Compound	System	Functional	Remark	Result
α-cristobalite SiO2(101) surface with a coverage of 4.9 F/nm²	etch step (*O)2SiF2 + HF(g) → (*O)SiF3 + *OH (HF breaking the Si-O back bond; once the site has reacted with 1 HF), 1.63 nm² cell	transition-state theory on rev-vdW-DF2//r2SCAN+rVV10	r2SCAN+rVV10 missed its lab check on barriers	log10 of the rate of passage through the TS in s⁻¹ per free site from the gas-phase reactant at 1 Torr and 25 °C -11.2; log10 of the rate of passage through the TS in s⁻¹ per free site from the gas-phase reactant at 1 Torr and 250 °C -5.5; log10 of the rate of passage through the TS in s⁻¹ per free site from the gas-phase reactant at 1 Torr and 600 °C -2.3; log10(k/s⁻¹) for barrier crossing from the adsorbed state at 25 °C -4.6; log10(k/s⁻¹) for barrier crossing from the adsorbed state at 250 °C 2.2
Cl-Si(111) surface	reaction GeCl2(g) + Cl* → GeCl3* (insertion in a surface bond) at a surface Si atom, 1.15 nm² cell	transition-state theory on HSE06-D3(BJ)//r2SCAN+rVV10 with a CCSD(T) cluster correction	not checked against measurements	lg(r/s⁻¹) per vacant site for reaction from the gas phase at 400 °C and 1 Torr -10.0; lg(r/s⁻¹) per vacant site for reaction from the gas phase at 600 °C and 1 Torr -7.5; lg(r/s⁻¹) per vacant site for reaction from the gas phase at 800 °C and 1 Torr -5.9; lg(r/s⁻¹) per vacant site for reaction from the gas phase at 1000 °C and 1 Torr -4.8; log10(k/s⁻¹) from the adsorbed state at 400 °C -1.5; log10(k/s⁻¹) from the adsorbed state at 600 °C 1.4